AMSET without the carriers' screening of phonons (r2SCAN's bands fitted to HSE06's, with spin-orbit coupling) gives PdSeS (space group P212121) a μ_e (n = 10¹⁹ cm⁻³, 600 K, AMSET) of 95 cm2/V·s.
G0W0@r2SCAN predicts that orthorhombic SrRh3As2 (space group Imma, orthorhombic) (start: r²SCAN) has a G0W0 electron lifetime at 2 eV of 6.2 fs, an electron IMFP at 2 eV (G0W0) of 1.87 nm, an inelastic lifetime τ of 2 eV holes in the G0W0 approximation of 5.7 fs, an inelastic scattering length of holes at 2 eV in the G0W0 approximation of 0.9 nm and an electron IMFP at 5 eV (G0W0) of 1.1 nm.
HISS gives orthorhombic MgCd2Se3 (space group Imm2, orthorhombic) a theoretical electronic band gap at the HISS level of 2.56 eV and a theoretical excess of the smallest direct bandgap over the fundamental bandgap at the HISS level of 0.00 eV.
isotropic Eliashberg theory in r2SCAN gives monoclinic TiNb2C3 (space group C2/m, monoclinic) a superconducting critical temperature T_c (isotropic Migdal–Eliashberg, r2SCAN) of 8.0 K.
r2SCAN predicts that the (011) surface plane of orthorhombic KCuHfS3 (space group Cmcm, orthorhombic) has a surface energy per unit area of 0.5 J m⁻².
r2SCAN+rVV10, with independent particles predicts that orthorhombic In3SbTe2 (space group Immm, orthorhombic) has a k_film(193 nm) of 1.92 and a film refractive index at 193 nm of 1.22.
r2SCAN predicts that SrBi2Te4 (space group R-3m) has an optical permittivity ε_opt of 13.67.
r2SCAN+DMFT at 600 K with a fixed double counting, paramagnetic, with an assumed rate for phonons gives hexagonal MnNiAs (space group P-62m, hexagonal) a DMFT-calculated specific electrical resistance at 600 K of 212 micro-ohm cm and a paramagnetic DMFT Seebeck coefficient at 600 K of 3 μV K⁻¹.
the Boltzmann equation for a metal (on r2SCAN's electron-phonon coupling, with PBEsol's spin-orbit correction) gives rhombohedral Sc4TaRu5 (space group R-3m, rhombohedral) (spin-orbit: if heavy) a ρ_ph(300 K) from r2SCAN with any SOC correction of 7.60 micro-ohm cm, a ρ_ph(300 K) along the most conductive axis of 7.57 micro-ohm cm, an electrical resistivity anisotropy ratio (max/min) of 1.01, an electronic mean free path ℓ at T = 300 K from r²SCAN, with any spin–orbit coupling correction included of 15.3 nm, a Drude momentum relaxation time of electrons at 300 K in r2SCAN, with any spin-orbit coupling correction included of 20.7 fs and a line resistivity at 8 nm linewidth and 300 K (square cross-section, r2SCAN with any spin-orbit coupling correction) of 20.5 micro-ohm cm.
r2SCAN+U+rVV10 predicts that tetragonal Rb3Mn2Cl7 (space group I4/mmm, tetragonal) has a maximum local magnetic moment of 4.44 μB, a magnetic polarization J of 0.00 T and an energy by which FM order is favored over the best competing order of -36 meV per magnetic atom. Experimentally, it has an ordered moment of 4.3 μB (Sr3Ti2O7 type, for Mn, along c, precipitated from solution, neutron diffraction).
r2SCANh predicts that monoclinic Ca4AsCl5 (space group C2/m, monoclinic) (remark: without LO-TO splitting) has a top zone-centre optical mode of 261 cm^-1.
HSE06, without spin-orbit coupling gives tetragonal Cu2MgO4 (space group I41/amd, tetragonal) a theoretical energy gap of the photodiode's absorbing layer of 2.42 eV.
r2SCAN predicts that monoclinic Ag4Ga (space group P21/m, monoclinic) has a density of 9.81 g/cm^3, an energy above the lowest-energy combination of other phases of 17 meV/atom, a cohesive energy per atom of 2.86 eV/atom and a density of states at the Fermi energy of 0.26 per eV per atom.
r2SCAN predicts that the (001) surface plane of orthorhombic BaMg2S3 (space group Immm, orthorhombic) has a surface energy per unit area of 0.6 J m⁻².
r2SCAN+rVV10 gives CdI2-type CoI2 a volume per atom of 31 Å^3/atom.
r2SCAN+rVV10 gives the (11-28) surface plane of hexagonal Ba3SbBO3 (space group P63/mmc, hexagonal) a surface energy per unit area of 0.8 J m⁻².
r2SCAN predicts that rhombohedral Zr8C4N (space group R-3m, rhombohedral) (spin-orbit: if heavy) has a line resistivity at 8 nm linewidth and 300 K (square cross-section, r2SCAN with any spin-orbit coupling correction) of 61.2 micro-ohm cm.
r2SCAN predicts that the (101) surface plane of tetragonal Ag2InGaSe4 (space group I-4, tetragonal) has an ionisation potential from a semi-local functional of 5.64 eV and a semilocal electron affinity χ = E_vac − E_C of 5.02 eV.
PBE0 predicts that orthorhombic CsMgPdF5 (space group Imma, orthorhombic) has a ΔE_f of -2.7 eV/atom.
Boltzmann equation in r2SCAN+rVV10 gives cubic Gd3AlO (space group Pm-3m, cubic) a wave-like tunneling fraction of the lattice thermal conductivity at 300 K from the Boltzmann transport equation with r2SCAN of 1.09 % and an average phonon linewidth-to-frequency ratio at 300 K from the Boltzmann transport equation with r2SCAN of 0.68 %.
r2SCAN+rVV10 gives trigonal Ge2Te3 (space group P-31m, trigonal) a κ-weighted median phonon MFP (r2SCAN, BTE, 300 K) of 30.2 nm and a 4ph scattering rate Γ_4ph normalised by the total rate for heat-carrying modes at 300 K (BTE with r2SCAN force constants) of 6.0 %.
r2SCAN+rVV10 gives monoclinic NaAsS2 (space group P21/c, monoclinic) a density of 2.96 g/cm^3, an energy above the lowest-energy combination of other phases of -43 meV/atom and a cohesive energy per atom of 3.30 eV/atom. In experiments on it, the density is 2.86 g/cm³ (monoclinic, directly measured density).
r2SCAN predicts that the (011) surface plane of orthorhombic Ba2U2O7 (space group Imma, orthorhombic) (remark: may be polar) has a surface energy per unit area of 1.0 J m⁻².
r2SCAN gives tetragonal Y2Au2Sn (space group P42/mnm, tetragonal) a magnetic moment per atom of 0.0 Bohr magnetons per atom.